DFT results

compound  symmetry  case  functional  ratio of the maximum n-type power factor along the best axis to the worst-axis power factor at the same carrier concentration (AMSET, 300 K)  maximum figure of merit zT under electron doping at 300 K using an assumed lattice thermal conductivity  electron DP constant [eV]  ε∞ (AMSET input)  static dielectric constant used in AMSET
TiGeO4  I4_1md  temperature: 300, carriers: electrons, doping: 19  DFT-r2SCAN  3.0  0.19  2.0  5.6  156.7